DFT results

| crystal | space group | method | cell volume per atom [Å³ per atom] |
|---|---|---|---|
| ZnSnPb3Te5 | R3m | DFT (LDA) | 30.2 |